| compound | symmetry | case | method | result |
|---|---|---|---|---|
| tetragonal Ti2N | No. 136 | interstitial In (In_i) diffusion | r²SCAN | local magnetic moment on In in the most stable configuration 0 μ_B; defect-induced volume change upon relaxation, lowest-energy state 18.6 Å3; nearest indium-titanium separation in the lowest-energy state 2.41 Å; nearest indium-nitrogen separation in the lowest-energy state 2.68 Å |
| cubic Co | No. 225 | indium impurity atom on the (111) facet, (332) vicinal, no reconstruction, step B (close-packed, triangular microfacet), 11.3 Å terraces, In_ad on the terrace (fcc hollow), 1 In/7.3 Å of step | r2SCAN+rVV10 on rescaled PBEsol geometries | magnetic moment on the In atom 0.2 μ_B |